Sn4PbS5 [I4]
functional: r2SCAN+SOC
remark: doubtful: the gap is so narrow that the bands may be inverted
direction-averaged hole mass m_h (harmonic mean): 0.116 m_0

Ga2In2B4AsP7 [P1]
functional: r²SCAN
direction-averaged hole mass m_h (harmonic mean): 0.269 m_0

Mg2Ge3O8 [C2/m]
functional: r²SCAN
direction-averaged hole mass m_h (harmonic mean): 2.686 m_0

SbAt3 [R-3], 2D form, 1L
functional: rVV10
direction-averaged hole mass m_h (harmonic mean): 1.119 m_0

Sn2HfS3Se3 [R3]
functional: r2SCAN+D3(BJ)
remark: doubtful: two programs disagree under rVV10
direction-averaged hole mass m_h (harmonic mean): 0.469 m_0

Na2KP [Fm-3m]
functional: SCAN+rVV10
direction-averaged hole mass m_h (harmonic mean): 0.414 m_0

Pb2LiCl5 [P1]
functional: GGA-PBEsol
remark: doubtful
direction-averaged hole mass m_h (harmonic mean): 1.114 m_0

InSbSe3 [Cmc21], 2D form, 1L
functional: TM
direction-averaged hole mass m_h (harmonic mean): 0.331 m_0